DFT results

Crystal  Symmetry  Method  Result
tetragonal Na<sub>3</sub>RhH<sub>4</sub>  I4/mmm  PBE0  calculated smallest direct gap 2.15 eV; crystallographic density D<sub>x</sub> 3.03 g/cm^3
Cs3AuPb5  P63/mmc  HSE06  calculated smallest direct gap 1.22 eV
CaCoO(AsO4)  P-1  r²SCAN  calculated smallest direct gap 0.95 eV
tetragonal RbCdAs  P4/nmm  HSEsol  calculated smallest direct gap 0.79 eV; crystallographic density D<sub>x</sub> 5.29 g/cm^3; E<sub>hull</sub> (compound itself excluded from the hull) -93 meV/atom
tetragonal AgAuCl<sub>4</sub>  P4/mbm  rev-vdW-DF2  calculated smallest direct gap 0.98 eV
monoclinic Ag<sub>2</sub>TeSe<sub>2</sub>S  P2<sub>1</sub>/c  HSEsol  calculated smallest direct gap 1.28 eV; calculated fundamental gap including spin–orbit effects 1.21 eV; crystallographic density D<sub>x</sub> 6.21 g/cm^3; E<sub>hull</sub> (compound itself excluded from the hull) 37 meV/atom
tetragonal La<sub>2</sub>FeO<sub>2</sub>Cl<sub>4</sub>  P-4m2  r²SCAN+rVV10  calculated smallest direct gap 0.92 eV
Na2FeS2  Ibam  HSE06  calculated smallest direct gap 2.32 eV
tetragonal Cs<sub>2</sub>PdBr<sub>4</sub>  P4/mmm  HSEsol  calculated smallest direct gap 2.91 eV; crystallographic density D<sub>x</sub> 3.99 g/cm^3; E<sub>hull</sub> (compound itself excluded from the hull) -40 meV/atom
perovskite KVF3  Pm-3m  PBE0  calculated smallest direct gap 4.62 eV; crystallographic density D<sub>x</sub> 3.43 g/cm^3
RbFeO2  Pna21  r²SCAN  calculated smallest direct gap 2.84 eV
Lu4I5Cl7  C2  HSE06  calculated smallest direct gap 4.35 eV
orthorhombic Sr<sub>2</sub>CuAuAs<sub>2</sub>  Pmmn  HSE06  calculated smallest direct gap 0.26 eV
Be2BPS6  C2  HSEsol  calculated smallest direct gap 3.15 eV; crystallographic density D<sub>x</sub> 2.57 g/cm^3
monoclinic Sr<sub>2</sub>(CN<sub>2</sub>)Cl<sub>2</sub>  C2/m  r²SCAN  calculated smallest direct gap 5.11 eV
RbLiO  Pnma  HSE06  calculated smallest direct gap 3.90 eV